Task: estimate the GGA-PBE result for Nb7Ti in P2/m, No. 10 (in the unit cell of TiMo7).
Answer: mean density of states in a window of roughly ±0.2 eV centred on EF 1.330 states/eV per atom

Task: estimate the PET-OMAD-S (machine-learned potential) result for B2PN in P-4m2, No. 115 (in the unit cell of B2AsN).
Answer: lowest Γ-point phonon frequency excluding acoustic modes (imaginary reported as negative) 390.5 cm⁻¹